DFT results

formula	symmetry	case	functional	result
V$_{3}$S$_{2}$	I4/mmm	at 3 GPa	r2SCAN+D3(BJ)	dilatation ΔV/V -4.033 %
KNa2Au3SbP	R3m	+0.8% biaxial strain in the (0001) plane	DFT (r2SCAN)	strain energy 0.502 meV/atom; average in-plane stress (tensile positive) 0.394 GPa